Computed values

With DFT-HSE06, we obtain for a complex of a B substitutional on Ga and a Fe substitutional on Ga in wurtzite GaN (P6$_{3}$mc, No. 186) (charge -1, spin 2, about C1 symmetry, nucleus: Ga with 4 N at 1.91 to 1.97 Å, 3.19 Å from the atom with the most spin) (remark: the isotropic part lacks core polarization) an isotropic hyperfine parameter a(⁶⁹Ga) of 8.35 MHz and a Ga-69 dipolar hyperfine constant A$_{dip}$ (A∥ = A$_{iso}$ + 2A_dip) of 0.59 MHz.